DFT results

According to BEEF-vdW, the actinium copper carbide AcCuC (C2/m) (compare: mixture) has a formation energy in BEEF-vdW of -0.161 eV per atom, a spread of the formation energy over BEEF-vdW's ensemble of 0.124 eV per atom, a spread of the energy above the mixture of its competing phases of 11 meV per atom and a share of the ensemble in which it lies below the mixture of its competing phases of 0.0 %.

According to BEEF-vdW, the potassium barium telluride K<sub>2</sub>BaTe<sub>2</sub> (P-3m1) (compare: mixture) has a formation energy in BEEF-vdW of -1.336 eV per atom, a spread of the formation energy over BEEF-vdW's ensemble of 0.114 eV per atom, a spread of the energy above the mixture of its competing phases of 8 meV per atom and a share of the ensemble in which it lies below the mixture of its competing phases of 0.0 %.

According to BEEF-vdW, the Pr-Th-Pt compound Pr<sub>2</sub>ThPt<sub>2</sub> (R-3) (compare: unasked) has a formation energy in BEEF-vdW of -0.908 eV per atom and a spread of the formation energy over BEEF-vdW's ensemble of 0.138 eV per atom.

According to BEEF-vdW, TcPt3B (P-3m1) (compare: unasked) has a formation energy in BEEF-vdW of -0.170 eV per atom and a spread of the formation energy over BEEF-vdW's ensemble of 0.031 eV per atom.

At the BEEF-vdW level, Pt2GaPb2 (P-3m1) (compare: mixture) shows a formation energy in BEEF-vdW of -0.286 eV per atom, a spread of the formation energy over BEEF-vdW's ensemble of 0.066 eV per atom, a spread of the energy above the mixture of its competing phases of 37 meV per atom and a share of the ensemble in which it lies below the mixture of its competing phases of 8 %.

At the BEEF-vdW level, the lutetium indium selenide LuInSe<sub>2</sub> (R-3m) (compare: mixture) shows a formation energy in BEEF-vdW of -1.281 eV per atom, a spread of the formation energy over BEEF-vdW's ensemble of 0.092 eV per atom, a spread of the energy above the mixture of its competing phases of 50 meV per atom and a share of the ensemble in which it lies below the mixture of its competing phases of 65 %.

At the BEEF-vdW level, BaBe2Se3 (Cmcm) (compare: mixture) shows a formation energy in BEEF-vdW of -1.193 eV per atom, a spread of the formation energy over BEEF-vdW's ensemble of 0.135 eV per atom, a spread of the energy above the mixture of its competing phases of 34 meV per atom and a share of the ensemble in which it lies below the mixture of its competing phases of 11 %.

At the BEEF-vdW level, Ag2SbTeO7 (Imma) (compare: mixture) shows a formation energy in BEEF-vdW of -0.729 eV per atom, a spread of the formation energy over BEEF-vdW's ensemble of 0.157 eV per atom, a spread of the energy above the mixture of its competing phases of 58 meV per atom and a share of the ensemble in which it lies below the mixture of its competing phases of 11 %.

According to BEEF-vdW, KTh3As4 (R-3m) (compare: mixture) has a formation energy in BEEF-vdW of -1.170 eV per atom, a spread of the formation energy over BEEF-vdW's ensemble of 0.169 eV per atom, a spread of the energy above the mixture of its competing phases of 54 meV per atom and a share of the ensemble in which it lies below the mixture of its competing phases of 50 %.

At the BEEF-vdW level, the palladium platinum silicide PdPtSi<sub>3</sub> (P6<sub>3</sub>mc) (compare: mixture) shows a formation energy in BEEF-vdW of -0.308 eV per atom, a spread of the formation energy over BEEF-vdW's ensemble of 0.136 eV per atom, a spread of the energy above the mixture of its competing phases of 28 meV per atom and a share of the ensemble in which it lies below the mixture of its competing phases of 0.0 %.